Simulation summary

At the transition-state theory on rev-vdW-DF2//r²SCAN+rVV10 level, (cyclopentadienyl)tris(dimethylamido)hafnium adsorbed on a full inhibitor layer of butanoic acid (bound by nPrCOOH + OH* → C4H7O2* + H2O; 3.4 per nm²) on amorphous SiO2 with 4.1 OH per nm² (1.45 nm² cell) (remark: not checked against measurements; one patch of a glass that a learned potential made; the slab has a lower form; with estimated vibrations) shows an Arrhenius activation energy of molecular desorption at 250 °C of 0.67 eV, a log10 of the first-order rate constant for molecular desorption in s⁻¹ at 150 °C of 11.1 and a log10 of the first-order rate constant for molecular desorption in s⁻¹ at 250 °C of 12.6.